Computed values

When the reaction Hhfac → C5HF6O2* + H* (by C-H scission; Hhfac = hexafluoroacetylacetone (enol)) on bare (111) face of copper (surface cell area 0.88 nm², p = 10 Pa) is calculated with transition-state theory on optB88-vdW//r2SCAN+rVV10 (remark: r2SCAN+rVV10 missed its lab check on sticking probabilities; with estimated vibrations), the log10 of the rate constant of the reaction from the adsorbed state in s⁻¹ (250 °C) is 2.4.
When the reaction O-[C3H9Si]* + HfCpCl3 → O-Hf(C5H5)Cl2* + [C3H9Si]Cl (HfCpCl3 = trichloro(cyclopentadienyl)hafnium) at a full inhibitor layer of (dimethylamino)trimethylsilane (bound by SiMe3(NMe2) + H* → SiC3H9* + C2H7N; 2.8 per nm²), less one molecule per cell, on amorphous SiO2 with 4.1 OH per nm² (1.45 nm² cell, gas at 10 Pa) is calculated with transition-state theory on optB88-vdW//r2SCAN+rVV10 (remark: not checked against measurements; one patch of a glass that a learned potential made; the slab has a lower form; with estimated vibrations), the log10 of the rate constant of the reaction from the adsorbed state in s⁻¹ (250 °C) is -6.6.
When the reaction O-H* + RuCpEt(CO)2 → O-RuEt(CO)2* + CpH (RuCpEt(CO)2 = dicarbonyl(cyclopentadienyl)(ethyl)ruthenium) on amorphous TiO$_{2}$ with 4.1 OH/nm² (surface cell area 1.46 nm², p = 10 Pa) is calculated with transition-state theory on ωB97M-V//r2SCAN+rVV10 (remark: r2SCAN+rVV10 missed its lab check on sticking probabilities; a higher saddle may lie on the way; one patch of a glass that a learned potential made; with estimated vibrations), the log10 of the rate constant of the reaction from the adsorbed state in s⁻¹ (250 °C) is -3.4.
When the reaction [CH3S]* + HfCp(NMe2)3 → NMe2* + [CH3S]Hf(C5H5)(NMe2)2 (HfCp(NMe2)3 = (cyclopentadienyl)tris(dimethylamido)hafnium) at a full inhibitor layer of methanethiol (bound by MeSH + OH* → CH3S* + H2O; 3.3 per nm²), less one molecule per cell, on amorphous HfO2 with 6.7 OH per nm² (1.19 nm² cell, gas at 10 Pa) is calculated with transition-state theory on HSE06-D3(BJ)//r2SCAN+rVV10 (remark: not checked against measurements; one patch of a glass that a learned potential made; with estimated vibrations), the log10 of the rate constant of the reaction from the adsorbed state in s⁻¹ (250 °C) is -2.6.
We ran transition-state theory on optB88-vdW//r2SCAN+rVV10 on the reaction Hf(MeCp)2Me(OMe) → Hf(MeCp)2(OMe)* + Me* (Hf(MeCp)2Me(OMe) = methoxo(methyl)bis(methylcyclopentadienyl)hafnium) at a full inhibitor layer of acetic acid (bound by AcOH → C2H3O2* + ½ H2; 7.4 per nm²) on bare W(110) (1.48 nm² cell, gas at 10 Pa) (remark: not checked against measurements; from a constrained structure, not a true saddle; its electronic state is in doubt; with estimated vibrations) and found that its log10 of the rate constant of the reaction from the adsorbed state in s⁻¹ (250 °C) is -56.8.
When the reaction MoO2Cl* + H2 → (MoO2Cl·H2)* (with its H-H bond parted) on hydroxylated monoclinic ZrO2(-111), with 4.5 bridging OH per nm², carrying the product of O-H* + MoO2Cl2 → O-MoO2Cl* + HCl (1.33 nm² cell, gas at 10 Pa) is calculated with transition-state theory on optB88-vdW//r2SCAN+rVV10 (remark: not checked against measurements; the precursor's own reaction is doubtful; with estimated vibrations), the log10 of the rate constant of the reaction from the adsorbed state in s⁻¹ (250 °C) is -7.3.
We ran transition-state theory on optB88-vdW//r2SCAN+rVV10 on the reaction Mo(CO)6 → Mo(CO)5* + CO at a full inhibitor layer of ethanethiol (bound by EtSH + OH* → C2H5S* + H2O; 4.5 per nm²) on amorphous Al2O3 with 7.2 OH per nm² (1.11 nm² cell, gas at 10 Pa) (remark: not checked against measurements; from a constrained structure, not a true saddle; one patch of a glass that a learned potential made; the slab has a lower form; with estimated vibrations) and found that its log10 of the rate constant of the reaction from the adsorbed state in s⁻¹ (250 °C) is -13.6.
We ran transition-state theory on rev-vdW-DF2//r2SCAN+rVV10 on the reaction Ru(PhEt)(Et-chd) → Ru(PhEt)* + Et-chd (Ru(PhEt)(Et-chd) = (1-ethyl-1,4-cyclohexadiene)(ethylbenzene)ruthenium) at a full inhibitor layer of acetylacetone (enol) (bound by Hacac + NH2* → C5H7O2* + NH3; 3.4 per nm²) on non-crystalline Si$_{3}$N$_{4}$ with 4.3 surface NH$_{2}$ and 4.3 surface NH per square nanometer (surface cell area 1.16 nm², p = 10 Pa) (remark: not checked against measurements; crowded by its periodic images; from a constrained structure, not a true saddle; its edge-sharing tetrahedra may be unusually reactive; one patch of a glass that a learned potential made; the slab has a lower form; with estimated vibrations) and found that its log10 of the rate constant of the reaction from the adsorbed state in s⁻¹ (250 °C) is -39.7.
When the reaction C3H9Si* + H2 → C3H10Si + H* at a full inhibitor layer of (dimethylamino)trimethylsilane (bound by SiMe3(NMe2) + H* → SiC3H9* + C2H7N; 3.9 per nm²) on amorphous Ta$_{2}$O$_{5}$ with 4.7 OH/nm² (surface cell area 1.27 nm², p = 10 Pa) is calculated with transition-state theory on optB88-vdW//r2SCAN+rVV10 (remark: r2SCAN+rVV10 missed its lab check on layers' densities and losses; one patch of a glass that a learned potential made; the slab has a lower form; with estimated vibrations), the log10 of the rate constant of the reaction from the adsorbed state in s⁻¹ (250 °C) is -13.6.
When the reaction [C5H14NSi]* + Hf(NMe2)4 → NMe2* + [C5H14NSi]Hf(NMe2)3* (Hf(NMe2)4 = tetrakis(dimethylamido)hafnium) at a full inhibitor layer of (dimethylamino)trimethylsilane (bound by SiMe3(NMe2) → SiC5H14N* + ½ H2; 2.0 per nm²) on bare (110) face of molybdenum (surface cell area 1.54 nm², p = 10 Pa) is calculated with transition-state theory on optB88-vdW//r2SCAN+rVV10 (remark: not checked against measurements; with estimated vibrations), the log10 of the rate constant of the reaction from the adsorbed state in s⁻¹ (250 °C) is -14.4.
When the reaction [C2F3O2]* + Ru(EtCp)2 → EtCp* + [C2F3O2]Ru(EtCp)* (Ru(EtCp)2 = bis(ethylcyclopentadienyl)ruthenium) at a full inhibitor layer of CF3COOH (bound by CF3COOH → C2O2F3* + ½ H2; 6.3 per nm²), less one molecule per cell, on bare (0001) face of ruthenium (surface cell area 1.57 nm², p = 10 Pa) is calculated with transition-state theory on optB88-vdW//r2SCAN+rVV10 (remark: not checked against measurements; from a constrained structure, not a true saddle; with estimated vibrations), the log10 of the rate constant of the reaction from the adsorbed state in s⁻¹ (250 °C) is -41.1.
When the reaction [C2H5O]* + MoO2Cl2 → Cl* + [C2H5O]MoO2Cl at a full inhibitor layer of ethanol (bound by EtOH + OH* → C2H5O* + H2O; 3.4 per nm²), less one molecule per cell, on amorphous WO3 with 4.1 OH per nm² (a model of tungsten's native oxide) (1.46 nm² cell, gas at 10 Pa) is calculated with transition-state theory on rev-vdW-DF2//r2SCAN+rVV10 (remark: not checked against measurements; from a constrained structure, not a true saddle; one patch of a glass that a learned potential made; the true top may be higher; with estimated vibrations), the log10 of the rate constant of the reaction from the adsorbed state in s⁻¹ (400 °C) is 4.9.
When the reaction HfCl4 → HfCl3* + Cl* at a full inhibitor layer of acetylacetone (enol) (bound by Hacac + OH* → C5H7O2* + H2O; 2.8 per nm²) on Cu$_{2}$O(100) model of the Cu native oxide, with 5.6 bridging OH sites per nm² (surface cell area 1.43 nm², p = 10 Pa) is calculated with transition-state theory on optB88-vdW//r2SCAN+rVV10 (remark: not checked against measurements; from a constrained structure, not a true saddle; the top may be a constrained point on the way into the layer; with estimated vibrations), the log10 of the rate constant of the reaction from the adsorbed state in s⁻¹ (250 °C) is 7.7.